orthorhombic BaPdS2 (barium palladium sulfide) (Cmcm, No. 63) by r²SCAN+U -> modulus of elasticity in shear 19 GPa, tensile modulus 50 GPa
tetragonal BaCu9Ge4 (barium copper germanide) (I4/mcm, No. 140) by DFT-r2SCAN -> modulus of elasticity in shear 60 GPa, tensile modulus 153 GPa
orthorhombic AgTa3O8 (silver tantalum oxide) (Ibam, No. 72) by DFT-HSE06 -> calculated band gap Eg 3.80 eV
monoclinic palladium(II) selenate (PdSeO4) (C2/c, No. 15), (11-1) slab by r²SCAN+rVV10 -> specific surface energy 0.58 J/m²
orthorhombic magnesium orthogermanate (Mg2GeO4) (Pnma, No. 62) by DFT-r2SCAN -> κph,a (300 K, r2SCAN BTE) 5.31 W/(m K), κ_lat,b (300 K, BTE, r2SCAN) 9.01 W/(m K), c-axis lattice thermal conductivity at 300 K from the Boltzmann transport equation with r2SCAN 10.09 W/(m K), mean free path above which phonons carry half of the heat at 300 K (Boltzmann transport, r²SCAN) 34.9 nm, κL (avg., isotopically pure, 300 K, r2SCAN-BTE) 8.37 W/(m K), four-phonon scattering rate of heat-carrying phonons normalized to their total rate at 300 K (Boltzmann equation, r2SCAN functional) 5.9 %
AgCuInGaTe4 (I-4) by HSE06 with spin-orbit coupling -> electron density-of-states effective mass on the n side 0.17 m0, calculated minimum direct gap minus fundamental gap 0.00 eV
rhombohedral MgCoZr(PO4)3 (R3c, No. 161) by r²SCAN+U -> crystal density 3.36 g/cm^3, energy above the convex hull of competing phases 60 meV atom⁻¹
tetragonal Y4S5 (yttrium sulfide) (I4/m, No. 87) by r²SCAN+rVV10 -> reflectivity difference ΔR between polarisations at λ = 633 nm 16 points, mean interband contribution to Im ε between 800 and 2500 nm 5.4, spectrally averaged (700–1350 nm) volume-normalised absorption of a small nanosphere in water 30.2 μm² per μm³, spectrally averaged (400–700 nm) volume-normalised absorption of a small nanosphere in water 11.1 μm² per μm³
hexagonal Th-Al compound ThAl3 (10-10) surface (P63/mmc, No. 194) by DFT-r2SCAN -> specific surface energy 1.26 J/m²
tetragonal MgCdTe2 (magnesium cadmium telluride) (P-4m2, No. 115), temperature: 300 by Boltzmann equation in PET-MAD, on a structure that the potential relaxed and DFT didn't -> off-diagonal fraction κOD/κL at 300 K (phonon Boltzmann transport, MLFF) 0.64 %, four-phonon scattering fraction for heat-carrying phonons at 300 K (BTE, MLIP) 22.5 %, Λ50 at 300 K (phonon BTE, MLIP) 108.5 nm, lattice contribution to the a-axis thermal conductivity at 300 K (MLFF + BTE) 6.16 W/(m K), phononic thermal conductivity κph parallel to the crystallographic b axis at 300 K from the BTE with a machine learning potential (MLP) 6.16 W/(m K), c-axis lattice thermal conductivity at 300 K from the Boltzmann transport equation with a machine-learned potential 5.84 W/(m K)
orthorhombic Ti2AlSi3 (titanium aluminum silicide) (Amm2, No. 38), (111) slab by r²SCAN+rVV10 -> specific surface energy 2.06 J/m²
monoclinic indium selenobromide (InSeBr) (P21/c, No. 14) by HSE06 with independent particles -> electronic contribution to the relative permittivity from HSE06 bands at the independent-particle level 5.39, HSE06 absorption coefficient at 248 nm 54.02 per μm